Task: estimate the r2SCAN+U result for bismuth nickel manganese oxide (Bi<sub>2</sub>NiMnO<sub>6</sub>) [R3].
Answer: average QTAIM atomic volume of Bi 17.0 Å^3, average QTAIM atomic volume of Ni 8.4 Å^3, average QTAIM atomic volume of Mn 6.7 Å^3 and average QTAIM atomic volume of O 11.5 Å^3

Task: estimate the r²SCAN result for Ti<sub>3</sub>Ge<sub>2</sub> [P4/mbm].
Answer: average QTAIM atomic volume of Ti 12.2 Å^3 and average QTAIM atomic volume of Ge 21.6 Å^3

Q: What does r²SCAN give for Y<sub>2</sub>CuAl [Fm-3m]?
A: The average QTAIM atomic volume of Y is 17.3 Å^3, the average QTAIM atomic volume of Cu is 24.8 Å^3 and the average QTAIM atomic volume of Al is 31.3 Å^3.

Q: What does r2SCAN+rVV10 give for HgNp<sub>2</sub>Cl<sub>6</sub> [C2/m]?
A: The average QTAIM atomic volume of Hg is 44.0 Å^3, the average QTAIM atomic volume of Np is 22.3 Å^3 and the average QTAIM atomic volume of Cl is 32.8 Å^3.

Task: estimate the r2SCAN+U result for CuFeCm<sub>2</sub>O<sub>6</sub> [P2<sub>1</sub>/c].
Answer: average QTAIM atomic volume of Cu 7.7 Å^3, average QTAIM atomic volume of Fe 7.0 Å^3, mean Bader volume per curium atom 16.1 Å^3 and average QTAIM atomic volume of O 11.4 Å^3

Task: estimate the r²SCAN result for Na<sub>2</sub>LiSc<sub>3</sub>Se<sub>6</sub> [C2/m].
Answer: average QTAIM atomic volume of Na 9.1 Å^3, average QTAIM atomic volume of Li 4.3 Å^3, average QTAIM atomic volume of Sc 10.8 Å^3 and average QTAIM atomic volume of Se 35.4 Å^3

Q: What does r²SCAN give for Ag<sub>2</sub>TaSbO<sub>6</sub> [Fm-3m]?
A: The average QTAIM atomic volume of Ag is 17.0 Å^3, the average QTAIM atomic volume of Ta is 8.7 Å^3, the average QTAIM atomic volume of Sb is 8.3 Å^3 and the average QTAIM atomic volume of O is 11.9 Å^3.

Q: What does r2SCAN+U give for NaAc2MnO6 [P21/c]?
A: The average QTAIM atomic volume of Na is 6.7 Å^3, the average QTAIM atomic volume of Mn is 6.4 Å^3, the average QTAIM atomic volume of Ac is 20.6 Å^3 and the average QTAIM atomic volume of O is 13.0 Å^3.

Q: What does r2SCAN+rVV10 give for Ca<sub>3</sub>TeS<sub>2</sub> [P-3m1]?
A: The average QTAIM atomic volume of Ca is 13.7 Å^3, the average QTAIM atomic volume of Te is 44.0 Å^3 and the average QTAIM atomic volume of S is 34.3 Å^3.

Task: estimate the r²SCAN result for TlIn2F4 [P1].
Answer: average QTAIM atomic volume of Tl 28.3 Å^3, average QTAIM atomic volume of In 22.0 Å^3 and average QTAIM atomic volume of F 15.0 Å^3

Q: What does r²SCAN give for LaNi<sub>2</sub>Ga [Pmma]?
A: The average QTAIM atomic volume of La is 22.0 Å^3, the average QTAIM atomic volume of Ni is 13.9 Å^3 and the average QTAIM atomic volume of Ga is 20.9 Å^3.

Q: What does r²SCAN give for LaV<sub>2</sub>Fe<sub>9</sub> [R-3m]?
A: The average QTAIM atomic volume of La is 19.1 Å^3, the average QTAIM atomic volume of V is 12.9 Å^3 and the average QTAIM atomic volume of Fe is 13.9 Å^3.

Task: estimate the r²SCAN result for Ag3GeO4 [P-43n].
Answer: average QTAIM atomic volume of Ag 17.3 Å^3, average QTAIM atomic volume of Ge 7.8 Å^3 and average QTAIM atomic volume of O 12.4 Å^3

Task: estimate the r²SCAN result for ScPd<sub>6</sub>In<sub>5</sub> [Cmmm].
Answer: average QTAIM atomic volume of Sc 10.5 Å^3, average QTAIM atomic volume of Pd 19.2 Å^3 and average QTAIM atomic volume of In 16.7 Å^3

Task: estimate the r²SCAN result for Y<sub>2</sub>AuSi<sub>2</sub> [C2/m].
Answer: average QTAIM atomic volume of Y 16.2 Å^3, average QTAIM atomic volume of Au 25.1 Å^3 and average QTAIM atomic volume of Si 22.6 Å^3

Q: What does r2SCAN+rVV10 give for Ba<sub>5</sub>Sb<sub>2</sub>P [C2/c]?
A: The average QTAIM atomic volume of Ba is 35.2 Å^3, the average QTAIM atomic volume of Sb is 60.0 Å^3 and the average QTAIM atomic volume of P is 43.5 Å^3.

Q: What does r²SCAN give for Ti<sub>4</sub>ZnPN<sub>2</sub> [P-6m2]?
A: The average QTAIM atomic volume of Ti is 9.4 Å^3, the average QTAIM atomic volume of Zn is 21.4 Å^3, the average QTAIM atomic volume of P is 18.4 Å^3 and the average QTAIM atomic volume of N is 11.7 Å^3.

Q: What does r2SCAN+rVV10 give for C10H12N2O [P-1]?
A: The average QTAIM atomic volume of C is 9.8 Å^3, the average QTAIM atomic volume of H is 6.2 Å^3, the average QTAIM atomic volume of O is 18.0 Å^3 and the average QTAIM atomic volume of N is 13.6 Å^3.

Q: What does r2SCAN+rVV10 give for Y6CTe5 [C2/m]?
A: The average QTAIM atomic volume of Y is 16.8 Å^3, the average QTAIM atomic volume of C is 23.6 Å^3 and the average QTAIM atomic volume of Te is 39.8 Å^3.

Q: What does r²SCAN give for Pd4AgAu2 [P1]?
A: The average QTAIM atomic volume of Pd is 15.5 Å^3, the average QTAIM atomic volume of Ag is 15.1 Å^3 and the average QTAIM atomic volume of Au is 17.3 Å^3.

Task: estimate the r²SCAN result for titanium disilicide (TiSi<sub>2</sub>) [Pnma].
Answer: average QTAIM atomic volume of Ti 10.0 Å^3 and average QTAIM atomic volume of Si 16.7 Å^3

Task: estimate the r²SCAN result for CeNi2Al3 [P6/mmm].
Answer: average QTAIM atomic volume of Ce 20.2 Å^3, average QTAIM atomic volume of Ni 20.4 Å^3 and average QTAIM atomic volume of Al 11.9 Å^3

Q: What does r²SCAN give for Y<sub>3</sub>Zn<sub>2</sub>Si<sub>4</sub> [C2/m]?
A: The average QTAIM atomic volume of Y is 16.0 Å^3, the average QTAIM atomic volume of Zn is 18.1 Å^3 and the average QTAIM atomic volume of Si is 22.1 Å^3.

Q: What does r²SCAN give for Ni<sub>6</sub>GeS<sub>2</sub> [I4mm]?
A: The average QTAIM atomic volume of Ni is 10.5 Å^3, the average QTAIM atomic volume of Ge is 12.4 Å^3 and the average QTAIM atomic volume of S is 17.5 Å^3.

Task: estimate the r2SCAN+rVV10 result for BaCaSnSb<sub>2</sub> [Cmc2<sub>1</sub>].
Answer: average QTAIM atomic volume of Ba 30.6 Å^3, average QTAIM atomic volume of Ca 15.6 Å^3, average QTAIM atomic volume of Sn 32.2 Å^3 and average QTAIM atomic volume of Sb 48.1 Å^3

Task: estimate the r²SCAN result for LaPt2Ge3 [I4/mmm].
Answer: average QTAIM atomic volume of La 20.8 Å^3, average QTAIM atomic volume of Pt 22.4 Å^3 and average QTAIM atomic volume of Ge 17.7 Å^3

Q: What does r²SCAN give for SrCa2AlO [P4/mmm]?
A: The average QTAIM atomic volume of Sr is 20.1 Å^3, the average QTAIM atomic volume of Ca is 15.6 Å^3, the average QTAIM atomic volume of Al is 52.9 Å^3 and the average QTAIM atomic volume of O is 16.8 Å^3.

Q: What does r2SCAN+rVV10 give for C<sub>11</sub>H<sub>12</sub>Cl<sub>2</sub>N<sub>6</sub>O [P-1]?
A: The average QTAIM atomic volume of C is 8.6 Å^3, the average QTAIM atomic volume of H is 4.6 Å^3, the average QTAIM atomic volume of O is 17.1 Å^3, the average QTAIM atomic volume of N is 15.2 Å^3 and the average QTAIM atomic volume of Cl is 28.7 Å^3.

Q: What does r²SCAN give for Sc2Pd [Pnma]?
A: The average QTAIM atomic volume of Sc is 13.0 Å^3 and the average QTAIM atomic volume of Pd is 35.4 Å^3.

Q: What does r²SCAN give for RhPdSb<sub>4</sub> [P2<sub>1</sub>/c]?
A: The average QTAIM atomic volume of Rh is 19.5 Å^3, the average QTAIM atomic volume of Pd is 20.1 Å^3 and the average QTAIM atomic volume of Sb is 24.1 Å^3.

Q: What does r2SCAN+rVV10 give for Rh<sub>3</sub>Bi<sub>14</sub> [Fddd]?
A: The average QTAIM atomic volume of Rh is 19.9 Å^3 and the average QTAIM atomic volume of Bi is 29.8 Å^3.

Q: What does r2SCAN+rVV10 give for PbGdAuTe3 [Cmcm]?
A: The average QTAIM atomic volume of Pb is 26.6 Å^3, the average QTAIM atomic volume of Gd is 18.3 Å^3, the average QTAIM atomic volume of Au is 25.1 Å^3 and the average QTAIM atomic volume of Te is 36.0 Å^3.